Calculated properties

[HLE16] K₂CuC₂O₆ (#43), at 9 GPa: maximum spin magnetic moment on a single atom = 0.474 μ_B
[PBEsol] CsErO₂ (#166), on the lattice of CsScO2: maximum spin magnetic moment on a single atom = 2.861 μ_B
[PBEsol] Co₂Ni₃ (#71), on the lattice of Rh2Ni3 (remark: doubtful): maximum spin magnetic moment on a single atom = 1.793 μ_B
[HSE06] InMnVF₆ (#163): maximum spin magnetic moment on a single atom = 4.645 μ_B
[rev-vdW-DF2] CrSCl (#59), +1% biaxial strain in the (001) plane, other dimensions held: maximum spin magnetic moment on a single atom = 2.896 μ_B, magnetocrystalline anisotropy K per atom (K > 0 for an easy axis) = -0.004 meV per atom, Ku = -0.031 MJ/m³, orbital moment m_orb of the most strongly magnetic element = -0.022 μ_B, strain energy per atom = 1.664 meV per atom, average in-plane stress (tensile positive) = 1.585 GPa
[rVV10] UNCl (#129): maximum spin magnetic moment on a single atom = 1.614 μ_B
[HLE17] hexagonal perovskite CsVCl₃: maximum spin magnetic moment on a single atom = 2.788 μ_B; vs lab value: ordered moment = 1.97 μB (CsNiCl3 type, for V)
[vdW-DF] NbVSe₄ (#6): maximum spin magnetic moment on a single atom = 1.609 μ_B
[HSE06] AlVO3 (C2/m), spins parallel: maximum spin magnetic moment on a single atom = 1.855 μ_B
[LAK] CaRuO₄ (#88) (remark: not the ground state): maximum spin magnetic moment on a single atom = 1.123 μ_B
[r2SCAN] Y₃VO₆ (#146): maximum spin magnetic moment on a single atom = 1.664 μ_B
[r2SCAN] K₂H₄CoS₂O₁₀ (#2): maximum spin magnetic moment on a single atom = 2.719 μ_B, median optical excitation energy = 13.27 eV
[HISS] KErS2 (P63/mmc): maximum spin magnetic moment on a single atom = 2.996 μ_B
[HSE06] SrMnSeO₆ (#149): maximum spin magnetic moment on a single atom = 2.715 μ_B
[LDA+U] melilite-type Sr₂MnGe₂OS₆, spins ferromagnetic: maximum spin magnetic moment on a single atom = 4.466 μ_B
[TM] ordered VReSe₂.₅Te₁.₅ (#156) (remark: doubtful): maximum spin magnetic moment on a single atom = 0.825 μ_B
[PBEsol] SrFeBi2O6 (R3), +3% uniaxial strain along [0001], other dimensions held: maximum spin magnetic moment on a single atom = 3.756 μ_B, strain energy per atom = 4.519 meV per atom, uniaxial normal stress (compression negative) = 3.724 GPa
[HSE06] HfTi₂VO₈ (#21), +1.6% biaxial strain in the (100) plane: maximum spin magnetic moment on a single atom = 0.955 μ_B
[HSE06] LaMn2Si2N (Cmmm), +1% uniaxial strain along [100]: maximum spin magnetic moment on a single atom = 3.089 μ_B
[optB86b-vdW+U] C₄H₁₂CuN₂O₄ (#14), at 1 GPa: maximum spin magnetic moment on a single atom = 0.678 μ_B
[r2SCAN+rVV10+SOC] C₁₀H₂₂MnN₄O₁₆P₄ (#2), at 7.5 GPa: maximum spin magnetic moment on a single atom = 4.546 μ_B, magnitude of the largest atomic orbital magnetic moment = 0.001 μ_B
[HSE06] Mn₆S₄SeTe (#8), +0.5% uniaxial strain along [001] (remark: not the ground state): maximum spin magnetic moment on a single atom = 4.599 μ_B, strain energy per atom = 0.090 meV per atom, uniaxial normal stress (compression negative) = 0.232 GPa
[PBEsol] La2NiAlO6 (R-3), spins alternating (10-11) planes: maximum spin magnetic moment on a single atom = 0.722 μ_B, energy with respect to the ferromagnetically initialized state = -28.27 meV per Ni atom
[HSE06] Sr₂MnZnO₂SeS (#156): maximum spin magnetic moment on a single atom = 4.456 μ_B
[AM05] Ba2VO3H (Immm), at 12 GPa: maximum spin magnetic moment on a single atom = 1.082 μ_B
[HSE06] Cs2MoBr5I (I4mm), -2.25% biaxial strain in the (001) plane, other dimensions held (remark: doubtful: the run may have ended in a false, metastable or unconverged electronic or spin state): maximum spin magnetic moment on a single atom = 1.863 μ_B
[HSEsol] InNiF6 (R-3), spins alternating (10-10) planes: maximum spin magnetic moment on a single atom = 0.858 μ_B
[sX-LDA] Ag₃NpO₄ (#69): maximum spin magnetic moment on a single atom = 2.779 μ_B
[PBEsol+SOC] UPt (#63), +3.6% biaxial strain in the (001) plane, other dimensions held (remark: doubtful: a label or description may not fit the structure that was computed): maximum spin magnetic moment on a single atom = 0.905 μ_B
[HSE06] Eu₂SiN₂O₂ (#164), on the lattice of Eu2CN2O2: maximum spin magnetic moment on a single atom = 5.903 μ_B
[HSE06] RbPrSe₂ (#166), +0.8% biaxial strain in the (10-10) plane: maximum spin magnetic moment on a single atom = 1.912 μ_B
[LDA+U] NiBiF₅ (#15), spins 90° spiral: maximum spin magnetic moment on a single atom = 1.706 μ_B, energy relative to the FM-initialized state = -7.955 meV per Ni atom